First-principles data

DFT-HSE06 run on N_C defect near the polar-face SiO2/4H-SiC interface, 3.9 Å into the 4H-SiC from interface 1, the Si face, (0001), of 4H-SiC against SiO2 (remark: one site in one model; a metastable level; this method missed its lab check) finished: thermodynamic transition level ε(0/-1) relative to the 4H-SiC valence band maximum = 3.08 eV
DFT-r2SCAN run on O_i near the Al2O3/4H-SiC(0001) interface, 5.0 Å into the 4H-SiC from interface 2, the C face, (000-1), of 4H-SiC against Al2O3, bonded to 1 C + 2 Si at charge +2, bonded to 3 Si at charge -2 (remark: one site in one model; involves a charge that breaks a bond of the interface's own; the same calculation in HSE06 missed its lab check) finished: thermodynamic transition level ε(0/-1) relative to the 4H-SiC valence band maximum = 1.97 eV